RPBE-D3//r2SCAN+rVV10 gives CF₃COOH on hydroxylated monoclinic ZrO₂(-111) with 4.5 bridging OH per nm² (coverage 0.75 per nm², reacted: split into C2O2F3 (on Zr) and H (on O), 1 O-H bond opened) (remark: not checked against measurements; other products may be lower) a reactive adsorption energy relative to the gas-phase molecule (negative = exothermic) of -1.64 eV. B3LYP-D4/C-PCM with no outer waters predicts that [Pb(NO₃)(OH)(H₂O)₂](aq) (roughly square pyramidal, singlet, ligand bound by 2 O; ligand, in any protonation state: nitrate) has a shortest Pb–O bond distance to the ligand of 2.670 Å, a longest bond length from Pb to the ligand's O of 2.882 Å, a Pb–OH bond length of 2.222 Å, a minimum Pb–O(H2O) bond distance of 2.573 Å and a maximum Pb–O distance to coordinated water of 2.661 Å. optB88-vdW//r2SCAN+rVV10 gives the reaction Ru(chd)(CO)3 → C9H7O3Ru* + H* (by C-H scission, on the surface's metal atoms; Ru(chd)(CO)3 = tricarbonyl(1,3-cyclohexadiene)ruthenium) at a full inhibitor layer of acetic acid (bound by AcOH → C2H3O2* + ½ H2; 5.6 per nm²) on TiN(100) (clean surface) (in-plane cell area 1.78 nm²) (remark: not checked against measurements; from a constrained structure, not a true saddle) an energy of the transition state with respect to the separated reactants of 3.45 eV and a ΔETS = ETS(with inhibitor) − ETS(without inhibitor), best site on each surface of 3.61 eV. rev-vdW-DF2//r2SCAN+rVV10 predicts that the reaction MoO2Cl2 → MoO2Cl2* (between the inhibitors) at a full inhibitor layer of butylphosphonic acid (bound by BuPO3H2 → PC4H10O3* + ½ H2; 5.4 per nm²), less one molecule per cell, on bare W(110) surface (in-plane cell area 1.48 nm²) (remark: not checked against measurements; the inhibitors move aside, over an unknown barrier; the reference layer relaxed to a lower form; the top may be a constrained point on the way into the layer) has an energy of the transition state with respect to the separated reactants of -0.40 eV.